Computed values

## Sc2MgGa2 in P4/mbm, No. 127
linear response in r²SCAN results
electron-phonon coupling λ: 0.41

## In2TeS2 in I4_1md, No. 109
r²SCAN+rVV10 results
density: 4.52 g/cm³
energy above competing phases: 35 meV/atom
cohesive energy: 3.41 eV/atom

## Ho2ZnSb4 in P-4m2, No. 115
r²SCAN+rVV10, for the best-conducting or the mean polarisation results
remark: above a zero of ε1 at 1.67 eV that is too damped to count
energy of the lowest plasmon for the best-conducting or the mean polarisation: 15.12 eV

## Li2ErCuBr6 in C2
DFT-r2SCAN results
electronic permittivity: 3.58

## P in Pm-3m
r²SCAN+rVV10 results
density: 3.58 g/cm³
energy above competing phases: 112 meV/atom
cohesive energy: 3.44 eV/atom
states at Fermi level: 0.29 per eV per atom
experiment: P (phase not stated): density = 1.83 g/cm³ (293 K), cohesive energy = 315 kJ/mol (atomisation enthalpy)

## In6S7 in P21/m, (103) surface
DFT-r2SCAN results
surface energy: 0.38 J/m2

## Hf5O2(5 1 0) surface in C2/c, No. 15
DFT-r2SCAN results
work function: 3.85 eV

## MnGe2Se4(1 0 0) surface in Pnma, No. 62
DFT-r2SCAN results
ionization energy: 4.99 eV

## CaBi2Te4 in R-3m
AMSET without the carriers' screening of phonons (r²SCAN's bands fitted to HSE06's, with spin-orbit coupling) results
share of polar phonons in the pure crystal's scattering of electrons at 600 K: 96 %
ratio of the best axis's peak power factor with electrons at 600 K by AMSET to the worst axis's at that doping: 10.2
peak power factor with electrons at 600 K by AMSET along the best axis: 5.1 μW/(cm K²)
conductivity with 10¹⁹ electrons per cm³ at 600 K by AMSET: 169 S/cm
mobility with 10¹⁹ electrons per cm³ at 600 K by AMSET: 92 cm²/(V s)

## Tb2SnS5 in Pbam
DFT-r2SCAN results
remark: 4f moments left out
net moment: 0.00 μB/atom

## MgCd3Se4 in P-43m, No. 215
PBEsol, with HSE06's band energies results
acoustic phonons' share of the holes' resistance, to the nearest 5%: 10 %
momentum relaxation time of holes: 19 fs
hole mobility from full matrix elements, along the best axis: 37 cm²/(V s)
size of the Seebeck coefficient with 10¹⁸ holes per cm³, by that model: 500 μV/K
holes' density-of-states mass on HSE06's bands: 1.34 mₑ
weighted hole mobility, the mobility times the density-of-states mass to the power 3/2: 58 cm²/(V s)

## AgCuO2 in C2/m, No. 12, temperature: 300
Boltzmann equation in PET-OMat, on a structure that the potential relaxed and DFT didn't results
mean lattice thermal conductivity at 300 K by the Boltzmann equation in a learned potential: 21.06 W/(m K)
lattice thermal conductivity in its best direction at 300 K by the Boltzmann equation in a learned potential: 44.14 W/(m K)
lattice thermal conductivity in its worst direction at 300 K by the Boltzmann equation in a learned potential: 2.03 W/(m K)
ratio of the best direction's lattice thermal conductivity to the worst's at 300 K by the Boltzmann equation in a learned potential: 21.77
mean lattice thermal conductivity with one isotope of each element at 300 K by the Boltzmann equation in a learned potential: 21.43 W/(m K)
mean width of the phonons, as a share of their frequency, at 300 K by the Boltzmann equation in a learned potential: 1.80 %